DFT results

InAg<sub>2</sub>AsSe<sub>4</sub> [No. 82]; DFT (PBEsol); calculated smallest valence-to-conduction band gap at the same k-point 1.022 eV
Zn<sub>3</sub>CoLa [No. 221], at 15 GPa; PBEsol+U+SOC; net magnetization 0.00 μB/atom
Mn<sub>3</sub>Zr<sub>5</sub> [No. 123]; DFT (PBEsol); heat of formation -0.04 eV per atom
TiV3Mn4 [Fmmm]; PET-OMat-S (machine-learned potential); speed of sound (shear waves, polycrystal) 3.647 km/s; Debye temperature derived from elastic moduli 527.2 K
Cu3Pb3Se5Te [P3m1]; DFT (PBEsol); V/N 22.1 Å³ per atom
In<sub>2</sub>Ca<sub>3</sub>O<sub>6</sub> [No. 139]; DFT (r2SCAN); V/N 14.5 Å³ per atom
Cs2LiMnI6 [P-3m1]; BEEF-vdW; DOS within ~0.2 eV of E<sub>F</sub> 0.345 states/eV per atom; degree of spin polarisation around E<sub>F</sub> 99.56 %; largest on-site spin moment 3.989 μB
bromine (Br) [No. 139]; r2SCAN+D3(BJ); density 4.658 g/cm3; avg. NN distance r<sub>NN</sub> 2.843 angstrom; a-axis lattice constant 2.843 angstrom; lattice constant c 7.050 angstrom; d<sub>min</sub>(Br–any atom) 2.843 angstrom [experiment: Br (solid, Cmce): density 4.1 g/cm³ (solidified)]
Ti3Si4C7 [R3m], +0.8% biaxial strain in the (0001) plane; HLE16; calculated smallest valence-to-conduction band gap at the same k-point 1.486 eV
Ir<sub>2</sub>SrSi<sub>2</sub> [No. 139], +1.5% uniaxial strain along [100]; DFT (PBEsol); V/N 17.6 Å³ per atom
Pt<sub>5</sub>Mn<sub>3</sub> [No. 10]; SevenNet-0 (machine-learned potential); heat of formation -0.32 eV per atom
tellurium tetraiodide (TeI<sub>4</sub>) [No. 141], +2.25% uniaxial strain along [001], other dimensions held; PBE0@PBE; calculated smallest valence-to-conduction band gap at the same k-point 3.156 eV
Zn7BeSe7Te [P3m1]; hybrid DFT (HSE06); calculated band-gap energy 1.45 eV
GaAlIn₂P₂As₂ [Ima2]; PET-OMat-S (machine-learned potential); V/N 25.0 Å³ per atom
GaNb<sub>8</sub> [No. 139]; DFT (PBEsol) (remark: without LO-TO splitting); maximum zone-center phonon frequency (no LO-TO splitting) 224 cm^-1
Fe2PtB2 [P4/mbm]; HISS; DOS within ~0.2 eV of E<sub>F</sub> 0.274 states/eV per atom; degree of spin polarisation around E<sub>F</sub> -53.49 %; largest on-site spin moment 2.938 μB
PtCoBa<sub>2</sub>N [No. 123]; hybrid DFT (HSE06); V/N 23.3 Å³ per atom
Co<sub>6</sub>MoTi [No. 187], -2% biaxial strain in the (0001) plane; DFT (r2SCAN); strain along the (0001) plane normal 1.181 %
Fe3MnNi12 [P4/mmm]; DFT (r2SCAN); DOS within ~0.4 eV of E<sub>F</sub> 0.552 states/eV per atom; degree of spin polarisation around E<sub>F</sub> -45.64 %; shear modulus (VRH average) 107.4 GPa; Hill Young's modulus E<sub>H</sub> 274.3 GPa; stiffness matrix element C11 292.0 GPa; stiffness matrix element C12 160.3 GPa
ZnPd<sub>6</sub>Ta [No. 123], at 3 GPa; HSE12s; calculated band-gap energy 0.00 eV
Fe<sub>4</sub>Si<sub>3</sub>Ge<sub>3</sub> [No. 21], +1.5% uniaxial strain along [001], other dimensions held; DFT (PBEsol) (remark: doubtful: the gap is so narrow that the bands may be crossed or inverted); calculated smallest valence-to-conduction band gap at the same k-point 0.143 eV
Ga<sub>3</sub>AlNiCe [No. 63], on the lattice of CeNiAlSi3; DFT (r2SCAN); DOS within ~0.4 eV of E<sub>F</sub> 1.101 states/eV per atom
BiLaO<sub>3</sub> [No. 12]; DFT (PBEsol); V/N 17.8 Å³ per atom
Al<sub>2</sub>PtCo<sub>3</sub> [No. 8]; DFT (r2SCAN); DOS within ~0.2 eV of E<sub>F</sub> 0.587 states/eV per atom; degree of spin polarisation around E<sub>F</sub> -41.94 %; largest on-site spin moment 1.697 μB
Sn<sub>5</sub>STe<sub>4</sub> [No. 44], +1.5% biaxial strain in the (100) plane; N12; energy relative to the unstrained structure 2.428 meV per atom; half-trace of the in-plane stress tensor (compression negative) 0.879 GPa
Pt<sub>2</sub>ZrS<sub>2</sub>Se<sub>4</sub> [No. 164]; N12-SX; calculated smallest valence-to-conduction band gap at the same k-point 0.942 eV
cubic palladium diselenide; r2SCAN+D3(BJ); speed of sound (shear waves, polycrystal) 1.580 km/s; Debye temperature derived from elastic moduli 196.9 K
InNi<sub>2</sub> [No. 62], +0.5% uniaxial strain along [001]; DFT (r2SCAN); distance from indium to the furthest atom in its first coordination sphere 3.013 angstrom; avg. transverse strain ε<sub>T</sub> -0.170 %
Ag<sub>3</sub>Pt [No. 139]; PET-OMAD-S (machine-learned potential); V/N 16.1 Å³ per atom
Pb<sub>4</sub>RhIr [No. 123]; DFT (PBEsol); V/N 23.7 Å³ per atom
WO3 [R-3c], on the lattice of TeO3; DFT (r2SCAN); stiffness matrix element C44 128.2 GPa; isotropic Poisson ratio (VRH) 0.121; speed of sound (longitudinal, polycrystalline) 5.290 km/s; speed of sound (shear waves, polycrystal) 3.473 km/s; Debye temperature derived from elastic moduli 502.0 K [experiment: unstrained WO3 (phase not stated): Debye temperature 380 K (1 to 55 K, calorimetric, heat capacity)]
WGaBiO₆ [P312]; DFT (r2SCAN); hole eff. mass (directional harmonic avg.) 0.565 m₀; shear modulus (VRH average) 65.40 GPa; Hill Young's modulus E<sub>H</sub> 171.5 GPa; stiffness matrix element C11 281.9 GPa; stiffness matrix element C12 134.8 GPa; stiffness matrix element C13 101.7 GPa